1. amorphous SiO2 with 1.4 free OH per nm², etch step (*O)3SiF + HF(g) → (*O)2SiF2 + *OH (HF breaking the Si-O back bond), at the Si that starts bonded to F at 1.58, O at 1.63, O at 1.63 and O at 1.65 Å, whose 1.65 Å bond breaks, 1.45 nm² cell: r2SCAN+rVV10 (remark: this method missed its lab check on barriers; one patch of a glass that a learned potential made; one site of one small amorphous model; other bonds change too; the surface is metastable, as it has a lower form) barrier height ΔE‡ above the adsorbed pre-reaction complex 1.28 eV, transition-state energy relative to the separated reactants 0.65 eV, reverse activation energy 2.82 eV
2. amorphous Si3N4 with 4.3 NH2 and 4.3 NH per nm², reaction [C2H3O2]* + Hf(MeCp)2Me(OMe) → Me* + [C2H3O2]Hf(MeCp)2(OMe) (Hf(MeCp)2Me(OMe) = methoxo(methyl)bis(methylcyclopentadienyl)hafnium) at a full inhibitor layer of acetic acid (bound by AcOH + NH2* → C2H3O2* + NH3; 4.3 per nm²), less one molecule per cell,, 1.16 nm² cell, gas at 10 Pa: transition-state theory on optB88-vdW//r2SCAN+rVV10 (remark: not checked against measurements; an unconfirmed saddle; its edge-sharing tetrahedra may be unusually reactive; one patch of a glass that a learned potential made; the slab has a lower form; with estimated vibrations) log10 of the site-normalised net rate (s⁻¹) at 150 °C, parallel reactions not considered -17.8, log10 of the site-normalised net rate (s⁻¹) at 250 °C, parallel reactions not considered -15.2, log10 of the site-normalised net rate (s⁻¹) at 350 °C, parallel reactions not considered -13.5
3. amorphous InGaZnO4, O atom (of a hydroxyl; neighbours Ga at 1.98 Å (which has 5 O), In at 2.20 Å (6 O), Zn at 2.30 Å (5 O); H at 0.969 Å; 0.97 Å from the defect) at interstitial H (charge +1; as a hydroxyl; nearest metals Zn at 2.5 Å, Ga at 2.5 Å, In at 2.6 Å, Zn at 2.6 Å and In at 2.9 Å): r2SCAN meta-GGA (remark: not checked against measurements; a learned potential made the glass; includes a lasting rearrangement of the glass; without the cell's charged background, about 0.2 eV higher per unit of positive charge; with the core hole its sign may differ) initial-state O 1s binding energy relative to the average for oxygen in the defect-free film 1.03 eV, initial-state chemical shift of the O 1s XPS binding energy from the same atom's defect-free value 1.20 eV
4. clean (0001) facet of Ru, reaction MoO2Cl2 → MoO2Cl* + Cl* at a full inhibitor layer of acetylacetone (enol) (bound by Hacac → C5H7O2* + ½ H2; 2.5 per nm²), less one molecule per cell,, 1.57 nm² periodic slab model: rev-vdW-DF2//r2SCAN+rVV10 (remark: not checked against measurements) ΔE_rxn (separated reactants → adsorbed products) -2.98 eV
5. 4H-SiC, B atom occupying a Si lattice site paired with a Cl atom occupying a C lattice site, 4H structure, charge state 0, defect point group C1: r2SCAN meta-GGA ⟨d(B–C)⟩ over 3 C neighbors of the defect B 1.647 angstrom, net spin magnetic moment 0 μB
6. corundum (Al2O3), Si atom occupying an O lattice site: r2SCAN meta-GGA Bader charge of the Si atom in charge state -2 -2.74 e
7. Si diffusion within the Σ5 symmetric tilt grain boundary with (310) boundary plane and [001] tilt axis in fcc Cu: DFT (PBEsol) (remark: the same calculation in r2SCAN missed its lab check) substitutional Si energy relative to the most stable Si site there 0.00 eV, relative energy of the substitutional Si–vacancy pair on Cu sites, referenced to the most stable Si state there 0.57 eV, Si interstitial(cy) energy relative to the Si ground-state configuration there 0.21 eV
8. HNEt2 adsorbed on amorphous HfO2 with 6.7 OH per nm², molecular adsorbate, areal density 0.84 nm⁻²: r2SCAN+rVV10 (remark: one small patch, and a learned potential made the glass) surface deformation energy 0.28 eV, energy cost of distorting the adsorbate from its free geometry to its adsorbed geometry 0.09 eV, interaction energy of the deformed adsorbate and surface -1.79 eV, ΔEc,nl on adsorption (nonlocal dispersion term) -0.54 eV